- Cd3Zn (P63/mmc): r2SCAN+rVV10 calculated electronic band gap 0.0 eV
- CaBi2O4 (calcium bismuth oxide) (C2/m): G0W0 with spin-orbit coupling calculated electronic band gap 3.2 eV
- intermetallic Mg2Al7 (P-31m): r2SCAN calculated electronic band gap 0.0 eV
- MgAlSbSe (Pca21): HSE06 calculated electronic band gap 2.5 eV
- NiPd3Si4 (Pm): r2SCAN calculated electronic band gap 0.0 eV
- Zr2N2Te (Immm): HSE06 calculated electronic band gap 1.1 eV
- TiNb4S9 (titanium niobium sulfide) (P63/mmc): LDA calculated electronic band gap 0.0 eV
- ZnAl2SnAs4 (zinc aluminum tin arsenide) (I-42m): HSE06+D3 calculated electronic band gap 1.7 eV
- bismuthinite (Bi2S3): HSE06 calculated electronic band gap 2.0 eV; vs lab value: band gap 1.3 eV (298 K)
- beta-MoSi2 (P6222): HSE06 calculated electronic band gap 0.5 eV
- Cs2Sn2WN4 (cesium tin tungsten nitride) (R-3): HSE06 calculated electronic band gap 2.2 eV
- Ge12Si11 (Pm-3n): r2SCAN+rVV10 calculated electronic band gap 1.7 eV
- Al4H6C3(BP4O16)(PO4) (P21): HSE06 calculated electronic band gap 6.8 eV
- KBeB3O6 (C2221): HSE06 calculated electronic band gap 6.9 eV
- Ca12Hf5GeO24 (P2/m): r2SCAN calculated electronic band gap 3.8 eV
- ordered Bi2Te0.5Se2.5 (P-3m1): HSE06 with spin-orbit coupling calculated electronic band gap 0.3 eV
- BaSr3Te2Se2 (R-3m): r2SCANh calculated electronic band gap 2.7 eV
- Cu2ZnSiTe4 (Pna21): HSE06 calculated electronic band gap 1.5 eV; vs lab value: Cu2ZnSiTe4 (tetragonal, I-42m): band gap 1.47 eV
- V12Re3Ru (Pm-3m): r2SCAN calculated electronic band gap 0.0 eV
- RuTeSe (P213): evGW0 calculated electronic band gap 0.5 eV
- Bi2ZrO4Se (P4/mmm): r2SCAN calculated electronic band gap 1.2 eV
- InAl2Sb3 (indium aluminum antimonide) (Cmc21): HSE06 calculated electronic band gap 1.4 eV
- CsY3In2Se6 (cesium yttrium indium selenide) (P-1): HSE06 calculated electronic band gap 2.1 eV
- Y2BiSb (R-3m): r2SCAN calculated electronic band gap 0.0 eV